First-principles data

Al₈AsP₃Sb₄ (R3m) (uniaxial strain ∥ [112̄0]: +1%) was studied in PBE (remark: doubtful: it includes the strain energy of another functional's geometry), where its energy relative to the unstrained structure equals -1.048 meV/atom. Within PBE0, Na2FBr (Pmmn) (-2.4% biaxial strain in the (100) plane) is found to have a calculated energy gap of 5.5 eV. MgGeO₂ (Cmc2₁) was studied in vdW-DF-cx, where its formation enthalpy equals -2.0 eV/atom. wurtz-stannite Li₂CdSnS₄ (+1.5% (010) biaxial strain) was studied in HSE06@PBE, where its calculated energy gap equals 2.9 eV. As measured, unstrained Li2CdSnS4 (Pmn21) has an optical gap of 3.26 eV (diffuse-reflectance spectroscopy). HgZnS₂ (P3m1) (P = 1 GPa) was studied in MACE-MPA-0 (machine-learned potential), where its lowest optical phonon frequency at Γ (imaginary shown as negative) equals 46.40 cm^-1. Mg₃Zn₅O₈ (P3m1) (uniaxial strain ∥ [11̄00]: +3%) was studied in PBEsol, where its a equals 3.321 angstrom, its cell length c equals 20.45 angstrom, its density equals 4.585 g/cm³, its mean NN distance equals 1.979 angstrom, its minimum first-shell distance around Zn equals 1.981 angstrom and its longest Zn bond length in the first coordination shell equals 1.998 angstrom. BaSrZr2O6 (Pmm2) (+1.5% biaxial strain in the (001) plane, other dimensions held) was studied in PBEsol, where its me* equals 0.54 m₀. Within PBE, BaCa₂PAs (P4mm) is found to have an a of 5.040 angstrom, a cell length c of 7.230 angstrom, a density of 2.923 g/cm³, a mean NN distance of 2.877 angstrom, a minimum first-shell distance around P of 2.757 angstrom and a longest P bond length in the first coordination shell of 3.044 angstrom.